crystal & symmetry & method & remark & result \\
\hline
BeMnPaO5 & C2/c & r2SCAN+U & - & hole eff. mass (8° from [10−1]) 3.2 mₑ; hole eff. mass (8° from [101]) 4.1 mₑ; effective mass of holes in the b direction 4.8 mₑ \\
Mn3TiO6 & P1, No. 1 & DFT-HSE06 & - & maximum absolute site-projected moment within Mn spheres 4.11 μB \\
NaPrCr2O8 & I-4m2, No. 119 & DFT-r2SCAN & 4f levels left out & calculated smallest direct gap 2.55 eV \\
RbKZn2P2 & P-3m1 & r2SCAN+rVV10 & - & n-type DOS effective mass 1.1 mₑ; 300 K effective density of conduction-band states NC 3.1e+19 cm^-3; E_CB2 − E_CB1 0.78 eV; valence-band hole effective mass 0.45 mₑ; DOS effective mass m*_DOS (holes) 1.3 mₑ; VB effective density of states at room temperature 3.6e+19 cm^-3 \\